When subsurface interstitial N under the Si-terminated NbSi2(10-12) surface (the most weakly bound atom of an adsorbed layer of 9.8 N atoms/nm² (10 per cell), with the others left on the surface, most stable site up to 2.15 Å deep) is calculated with rev-vdW-DF2 (remark: the layer reconstructs the surface, and other reconstructions may be lower), the maximal host-lattice displacement u_max produced jointly by all N atoms in the cell is 1.07 Å and the total host strain energy E_strain from all N atoms in the cell is 6.64 eV.
We ran rev-vdW-DF2 on the transition state of boron in-diffusion at the (10-11) surface of ruthenium (B areal density 1.5 nm⁻², path endpoints: lowest-energy subsurface sites ≤ 2.15 Å and 2.15–4.3 Å deep) and found that its largest host-lattice atomic displacement u_max is 0.38 Å and its elastic strain energy stored in the host lattice is 2.17 eV.
We ran rev-vdW-DF2 on the transition state for diffusion of H into the Pd(111) surface (the most weakly bound atom of an adsorbed layer of 10.1 H atoms/nm² (6 per cell), with the others left on the surface, between its most stable site on the surface and that up to 2.15 Å deep) and found that its maximal host-lattice displacement u_max produced jointly by all H atoms in the cell is 0.12 Å and its total host strain energy E_strain from all H atoms in the cell is 0.15 eV.
We ran rev-vdW-DF2 on subsurface interstitial N under the Si/Ti-terminated Ti5Si3(0001) surface (the most weakly bound atom of an adsorbed layer of 4.2 N atoms/nm² (2 per cell), with the others left on the surface, most stable site up to 2.15 Å deep) and found that its maximal host-lattice displacement u_max produced jointly by all N atoms in the cell is 0.22 Å and its total host strain energy E_strain from all N atoms in the cell is 0.42 eV.
We ran rev-vdW-DF2 on the O adatom on the mixed Co/Si-terminated CoSi(100) surface (least strongly bound atom of the O adlayer (5.1 nm⁻², 4 per cell), lowest-energy site, other adatoms remaining on the surface) and found that its maximal host-lattice displacement u_max produced jointly by all O atoms in the cell is 0.39 Å and its total host strain energy E_strain from all O atoms in the cell is 1.20 eV.
We ran rev-vdW-DF2 on the TS for O penetration into the Ni/Si-terminated NiSi(010) surface (axes b < a < c, the most weakly bound atom of an adsorbed layer of 10.4 O atoms/nm² (6 per cell), with the others left on the surface, between its most stable site on the surface and that up to 2.15 Å deep) (remark: a whole plane shifted sideways, so it may depend on the slab's size) and found that its maximal host-lattice displacement u_max produced jointly by all O atoms in the cell is 1.19 Å and its total host strain energy E_strain from all O atoms in the cell is 3.57 eV.
When the transition state for diffusion of O into the Cu(111) surface (the most weakly bound atom of an adsorbed layer of 5.9 O atoms/nm² (3 per cell), with the others left on the surface, between its most stable site up to 2.15 Å deep and that 2.15 to 4.3 Å deep) is calculated with rev-vdW-DF2 (remark: the saddle leads to a state with another adatom moved), the maximal host-lattice displacement u_max produced jointly by all O atoms in the cell is 1.24 Å and the total host strain energy E_strain from all O atoms in the cell is 2.48 eV.
When atomic F on the Pt(111) surface (the most weakly bound atom of an adsorbed layer of 4.2 F atoms/nm² (2 per cell), with the others left on the surface, most stable site) is calculated with rev-vdW-DF2, the maximal host-lattice displacement u_max produced jointly by all F atoms in the cell is 0.08 Å and the total host strain energy E_strain from all F atoms in the cell is 0.06 eV.
We ran rev-vdW-DF2 on the barrier-top configuration for B diffusion into tetragonal WSi₂(112) (Si-terminated) (B coverage 1.2 × 10¹⁴ cm⁻², lowest-energy adsorption site ↔ lowest-energy subsurface site no deeper than 2.15 Å) and found that its largest host-lattice atomic displacement u_max is 1.42 Å and its elastic strain energy stored in the host lattice is 1.43 eV.
We ran rev-vdW-DF2 on subsurface interstitial P under the Mo(111) surface (1.9 P atoms/nm², most stable site 2.15 to 4.3 Å deep) (remark: run without spin, though it may be magnetic; metastable, as a structure with a displaced host atom lies over 1 eV lower) and found that its largest host-lattice atomic displacement u_max is 0.85 Å and its elastic strain energy stored in the host lattice is 3.92 eV.
We ran rev-vdW-DF2 on atomic B on the TiN(100) surface (lowest-energy site at a coverage of 1.4 B/nm²) and found that its largest host-lattice atomic displacement u_max is 0.11 Å and its elastic strain energy stored in the host lattice is 0.36 eV.
When the transition state for diffusion of H into the Mo/Si-terminated tetragonal MoSi2(110) surface (H coverage 1.9 × 10¹⁴ cm⁻², lowest-energy adsorption site ↔ lowest-energy subsurface site no deeper than 2.15 Å) is calculated with rev-vdW-DF2, the largest host-lattice atomic displacement u_max is 0.43 Å and the elastic strain energy stored in the host lattice is 0.45 eV.